Calculated properties

Q: What does OFR2 give for AgCu2 (space group No. 139)?
A: The electronic density of states near the Fermi level (within about 0.4 eV) is 0.299 states/eV per atom.